Computed values

Q: What does ωB97M-V/SMD//B3LYP-D4 with no outer waters give for the aqueous species Bi(C4H5O6)(H2O)7²⁺ (square antiprismatic, singlet, ligand bound by 1 carboxyl O, protonated at alcohol O ×2 and carboxyl O; ligand, in any protonation state: L-tartrate)?
A: The Wiberg bond index (WBI) for Bi–O(carboxyl) is 0.31, the lowest Bi–OH2 Wiberg bond index is 0.20 and the maximum bismuth–water bond order (Wiberg) is 0.25.